Computed values

We ran r2SCAN+rVV10 on the reaction O-H* + SiH3(NMe2) → O-SiH3* + HNMe2 (first ligand exchange) on amorphous SiO2 surface bearing 4.1 OH groups per nm² (surface cell area 1.45 nm²) (remark: not checked against measurements; one patch of a glass that a learned potential made) and found that its adsorption energy before reaction (negative if bound) is -0.82 eV, its reaction energy (from the separated reactants to the separated products) is -0.58 eV, its reaction energy (from the separated reactants to the separated products, at the best site found) is -0.72 eV, its reaction energy (from the separated reactants to the adsorbed products, before desorption) is -1.24 eV and its desorption energy of the gaseous product is 0.66 eV.
We ran r2SCAN+rVV10//rev-vdW-DF2 on SiClF3 adsorbed on Si-terminated Mo5Si3(110) (remark: the same calculation in rev-vdW-DF2 missed its lab check on binding energies) and found that its harmonic free energy of adsorption at 10 Pa (200 °C) is 0.85 eV, its harmonic free energy of adsorption at 10 Pa (300 °C) is 1.08 eV and its harmonic free energy of adsorption at 10 Pa (400 °C) is 1.30 eV.
When a nearest-neighbor C_Si–B_Si pair in beta-trisilicon tetranitride (charge state +1, S = 1, approximately Cs symmetry) is calculated with r2SCAN on HSE06 geometries (remark: such values missed their lab check; not corrected for spin contamination), the zero-field splitting D (spin-spin part only) is 39460 MHz and the size of the zero-field splitting E (spin-spin part only) is 298 MHz.
We ran transition-state theory on optB88-vdW//r2SCAN+rVV10 on the reaction HfCp2Me2 → Hf(C5H5)2Me* + Me* (HfCp2Me2 = bis(cyclopentadienyl)dimethylhafnium) on amorphous WO3 with 4.1 OH per nm² (a model of tungsten's native oxide) (1.46 nm² cell, gas at 10 Pa) (remark: r2SCAN+rVV10 missed its lab check on sticking probabilities; one patch of a glass that a learned potential made; with estimated vibrations) and found that its log10 of the rate constant of the reaction from the adsorbed state in s⁻¹ (250 °C) is 6.2.
When Hf0.5Zr0.5O2:Co (Pca2₁, 3.12% cation-site substitution, 1.56% of O sites vacant for charge balance) (stress-free, one Zr16Hf15CoO63 SQS, homogeneous ferroelectric reversal, oxygen shifting across the cation planes via the Pbcm phase) is calculated with r2SCAN+rVV10, the volume per cation site (at the transition state) is 32.74 Å³ and the calculated band gap (at the transition state) is 2.02 eV.
When a free-standing (100) film of 6 cation layers cut from θ (C2/m) Al2O3 (indexed on a 11.8 × 2.9 × 5.6 Å cell, 2×1 cell, with 5 H2O taken up on each face per 33 Å² cell) is calculated with PBEsol on r2SCAN+rVV10 geometries (remark: not checked against measurements; some molecules are loosely bound and turn easily; sensitive to the arrangement of H), the magnitude of the difference between its faces' vacuum levels is 0.03 eV.
We ran DFT (r2SCAN) on an O atom (bonded to 1 In, 1 Ga and 1 Zn; 3.36 Å from the defect) at an O vacancy holding one H (charge -1; as H on metal; the missing O was bonded to 2 In, 1 Ga and 1 Zn; nearest metals Ga at 1.7 Å, Zn at 2.6 Å, In at 2.6 Å, In at 3.0 Å and Zn at 3.4 Å) in amorphous InGaZnO4 of low density (4.75 g/cm³) (remark: such values missed their lab check; a learned potential made the glass; it may ionize in a larger cell; metals trap two of the electrons, and in HSE06 such forms are almost never as stable as charge +1; includes a lasting rearrangement of the glass) and found that its quadrupole coupling C_Q of ¹⁷O is 5.60 MHz and its field-gradient asymmetry η is 0.16.
When the reaction SiH(NMe2)3 → Si(NMe2)3* + H* (SiH(NMe2)3 = tris(dimethylamino)silane) on bare Cu(111) (0.88 nm² cell, gas at 10 Pa) is calculated with transition-state theory on rev-vdW-DF2//r2SCAN+rVV10 (remark: this method missed its lab check on sticking probabilities; assumes that the H is carried off), the log10 of the net rate per site in s⁻¹, ignoring competing reactions (150 °C) is 4.0, the log10 of the net rate per site in s⁻¹, ignoring competing reactions (250 °C) is 3.0, the log10 of the net rate per site in s⁻¹, ignoring competing reactions (350 °C) is 2.2 and the log10 of the net rate per site in s⁻¹, ignoring competing reactions (450 °C) is 1.7.